DFT results

Ge(111):H (1 H per top Ge), etch step (*Ge)SiH2(OH) + HCl(g) → *GeH + SiH2Cl(OH)(g) (HCl breaking the last Si-Ge back bond), in-plane cell area of 1.25 nm²
functional: r²SCAN+rVV10
ZPE(TS) − ZPE(adsorbed reactant): -0.06 eV
zero-point correction to the barrier measured from the separated reactants: -0.01 eV
ΔZPE_ads (before reaction): 0.06 eV
zero-point vibrational energy (ZPVE) correction to the reaction energy, with reactants and products at infinite separation: 0.05 eV

β-Si3N4(0001) (θ_Cl = 6.0 nm⁻², θ_NH = 6.0 nm⁻²), etch step Cl2(g) → Cl (near the surface, with no covalent bond to it) + Cl (on the site's own Si), with the surface's Si-Cl parted, which frees Cl, where Cl isn't free, but shares its unpaired electron with Cl, 2.6 Å away (the first reaction of Cl2 near the Si-N back bond (to *N) of (*N)2(*NH)SiCl), cell area 1.50 nm²
functional: r²SCAN+rVV10
remark: its electronic state is in doubt
zero-point vibrational energy correction to the barrier from the adsorbed state: -0.03 eV
ΔZPE‡ (separated reactants → TS): -0.01 eV

amorphous SiO2 with 1.4 free OH per nm², etch step (*O)3SiF + HF(g) + NH3(g) → (*O)2SiF2 + *OH + NH3(g) (HF breaking the Si-O back bond, with NH3 as the proton's relay), at the Si that starts bonded to F at 1.58, O at 1.62, O at 1.64 and O at 1.66 Å, whose 1.66 Å bond breaks, 1.45 nm² cell
functional: r²SCAN+rVV10
remark: one patch of a glass that a learned potential made; one site of one small amorphous model; the saddle covers only a later part of the step; the surface is metastable, as it has a lower form
zero-point correction to the activation barrier (from the start of the path): -0.05 eV
zero-point correction to the barrier measured from the separated reactants: 0.23 eV

dimerized Si(100)-(2×1) with one terminal Si-F bond per dimer atom, etch step (*Si)2SiF2 + Cl2(g) → (*Si)SiClF2 + *SiCl (Cl2 breaking the Si-Si back bond; once the site has reacted with 1 F2), in-plane cell area of 1.18 nm²
functional: r²SCAN+rVV10
ZPE(TS) − ZPE(adsorbed reactant): -0.01 eV
zero-point correction to the barrier measured from the separated reactants: 0.00 eV
ΔZPE_ads (before reaction): 0.01 eV